the reaction Al(iPr-amd)(C2H5)2* → Al(iPr-amd)(C2H5)* + C2H5* on Al/Ni-terminated NiAl(110) (iPr-amd: N,N'-diisopropylacetamidinate) was studied in harmonic transition-state theory on r2SCAN+rVV10//rev-vdW-DF2 (remark: the same calculation in rev-vdW-DF2 missed its lab check on barriers), where its log10 of the forward rate constant in s⁻¹ (200 °C) equals 2.9, its log10 of the forward rate constant in s⁻¹ (300 °C) equals 4.4, its log10 of the forward rate constant in s⁻¹ (400 °C) equals 5.4, its log10 of the backward rate constant in s⁻¹ (300 °C, per site at unit coverages) equals 1.8 and its log10 of the reaction probability per collision from the gas (300 °C) equals -6.1.

Pt on Si's site in diamond cubic Si in Fd-3m (charge +1, spin 1/2, about C3v symmetry, nucleus: Si with 3 Si at 2.35 to 2.36 Å and 1 Pt at 2.37 Å, with the most spin) was studied in PBEsol on HSE06 geometries (remark: the isotropic part lacks core polarization), where its isotropic ²⁹Si hyperfine coupling a equals -50.0 MHz and its axial ²⁹Si hyperfine coupling b (A∥ = a + 2b) equals -22.0 MHz.

the electron-induced dipolar dissociation of gaseous PHBr<sub>2</sub> into Br⁻ and PHBr⁺ was studied in r2SCAN-D4//ωB97X-D3(BJ) (remark: not checked against measurements), where its thermochemical threshold energy at 0 K equals 8.43 eV.

Within r2SCAN + Boltzmann transport with a constant relaxation time, Hf3Cu4Si2 in P-62m (r2SCAN structure) (remark: this method missed its lab check on Hall coefficients for a constant mean free path; the mean Hall coefficient's sign depends on the scattering that is assumed) is found to have an ordinary weak-field Hall coefficient at 295 K (negative if electron-like) (field along a) of -2.39 ×10⁻¹⁰ m³/C, an ordinary weak-field Hall coefficient at 295 K (negative if electron-like) (field along c) of 5.67 ×10⁻¹⁰ m³/C and an ordinary weak-field Hall coefficient at 295 K (negative if electron-like) (averaged over directions) of 0.299 ×10⁻¹⁰ m³/C.

the reactant complex of the gas-phase protolysis MoOCl4 + CH3OH → MoO(CH3O)Cl3 + HCl (singlet) was studied in PBE0-D3(BJ)//ωB97X-D3(BJ) (remark: not checked against measurements), where its enthalpy at 298 K relative to the separated reactants equals -59.8 kJ/mol.

An As<sub>Se</sub> center in wurtzite CdSe (under the most favourable growth conditions for the dopant, Δμ_As = -0.1 eV and Δμ_Se = -1.26 eV relative to the elemental phases) was studied in r2SCAN+rVV10 with HSE06 band edges (remark: not checked against measurements), where its formation energy with Fermi level at valence band top (charge +3) equals 0.98 eV, its formation energy with Fermi level at valence band top (charge +2) equals 1.15 eV, its formation energy with Fermi level at valence band top (charge 0) equals 1.19 eV, its formation energy with Fermi level at valence band top (charge -1) equals 1.82 eV and its formation energy with Fermi level in mid gap equals 1.03 eV.

MoSi<sub>2</sub> in I4/mmm, tetragonal (C11b structure, under hydrostatic tensile stress) was studied in DFT (r2SCAN), where its strain energy (at 12% mean linear strain) equals 778.5 meV/atom and its strain energy (at 14% mean linear strain) equals 984.9 meV/atom.

Within LAK on r2SCAN geometries, an In atom (bonded to 6 O; 2.70 Å from the defect) at interstitial H (charge +1; as a hydroxyl; nearest metals Zn at 2.4 Å, Zn at 2.6 Å, In at 2.7 Å, In at 2.9 Å and Zn at 3.0 Å) in amorphous oxide with a metal composition of In:Ga:Zn = 5:1:6 (remark: such values missed their lab check, which had only other elements; a learned potential made the glass) is found to have a quadrupole coupling C_Q of ¹¹⁵In of -222 MHz.

Within rev-vdW-DF2, SiH(a) → H(a) + Si(a) on the Mo<sub>5</sub>Si<sub>3</sub>(110) surface terminated by Si (remark: not checked against measurements) is found to have a reaction energy (each species adsorbed separately) of 0.00 eV.

the reaction Rh(Me-amd)(CO)* → Rh(Me-amd)* + CO* on Al/Rh-terminated RhAl(110) (Me-amd: N,N'-dimethylacetamidinate) was studied in r2SCAN+rVV10//rev-vdW-DF2 (remark: the same calculation in rev-vdW-DF2 missed its lab check), where its activation barrier from the adsorbed reactant equals 0.82 eV.

dissociative ionization of gaseous Rh(O)H into RhO + H⁺ + 2 e⁻ by electron impact was studied in CCSD(T)//ωB97X-D3(BJ) (remark: not checked against measurements; some of this molecule's thresholds have a large triples correction), where its thermochemical threshold energy at 0 K equals 16.20 eV.

Within HSE06+rVV10 on r2SCAN+rVV10 geometries, single Fe atom on free-standing ML 1H-WSe<sub>2</sub> with one empty Se column (initial adsorption site, periodic layer of 79 atoms per supercell) is found to have a highest filled level relative to the vacuum (on the atom's side) of -4.64 eV and a lowest empty level relative to the vacuum (on the atom's side) of -3.86 eV.

the reaction HF + Y(OH)<sub>2</sub>(OYCl<sub>2</sub>(H<sub>2</sub>O))(H<sub>2</sub>O) → YFCl<sub>2</sub>(H<sub>2</sub>O) + Y(OH)<sub>3</sub>(H<sub>2</sub>O) in water (pure water as a continuum only, non-dissociated solutes at 1 mol/L) was studied in PBE0-D3(BJ)/SMD//B3LYP-D4 (remark: checked against only a few measurements; the continuum hydrates HF too weakly), where its Gibbs energy of reaction at 25 °C equals -18.1 kJ/mol.

Within ωB97M-V//ωB97X-D3(BJ), gaseous ZnMe2(py) (name: dimethyl(pyridine)zinc) (remark: not checked against measurements) is found to have a vertical ionization energy of 8.47 eV, an adiabatic ionization energy of 7.43 eV, an adiabatic electron affinity of 0.37 eV and an anion vertical detachment energy of 0.67 eV.

Within DFT-PBEsol, Sr-site co-substituted SrTiO<sub>3</sub> perovskite (1 Bi + 1 Na, 4-f.u. cell) (minimum-energy configuration among those sampled, fully optimized, Pm symmetry, a ≤ b ≤ c in pseudocubic notation, monodomain, clamped-cell response at 0 K) (remark: the same calculation in r2SCAN+rVV10 missed its lab check; the cell is polar, so this may be a frozen ferroelectric's response; omits the quantum motion that keeps real SrTiO3 non-polar) is found to have a mean static permittivity of 68.8, a static permittivity along a of 77.5, a static permittivity along b of 95.1 and a static permittivity along c of 33.7.

Within DFT (r2SCAN), N at the coincidence interface of Ir(111) with N-terminated WC-type TaN(0001) (1 solute per 1.02 nm², 16:13 surface unit cell match, twist angle 13.9°, TaN strain 2.7% and 2.7%) (remark: this method missed its lab check; an idealized interface, with no sites tried inside the TaN; the fracture surfaces are metastable) is found to have a Rice-Wang change in the work of separation per solute atom (negative if embrittling) (solute on the Ir fracture surface) of -2.37 eV and a change in the work of separation per area (solute on the Ir fracture surface) of -0.37 J/m².